First-principles data

## CaBiO2I (I4mm)
HSE06 with spin-orbit coupling results
calculated energy band gap: 2.5 eV

## BiHSr₂ (P4/mmm)
HSE06 results
calculated energy band gap: 0.4 eV

## Ca₂Cl₆Ra (P-31m)
HSE06 results
calculated energy band gap: 6.8 eV

## Co₁₇Y₂ (R-3m)
PBE results
calculated energy band gap: 0.0 eV
lab value: band gap = 0 eV (Th2Zn17 type, metallic, no gap)

## Ba₃La₄O₉ (R3)
HSE06 results
calculated energy band gap: 4.6 eV

## KSn2IrS6 (C2/m)
HSE06 results
calculated energy band gap: 2.6 eV

## xenotime-type LuO₄P
HSE06 results
calculated energy band gap: 8.1 eV
lab value: band gap = 8.27 eV (approximate)

## AgCl₂Na (R-3m)
r²SCAN results
calculated energy band gap: 3.1 eV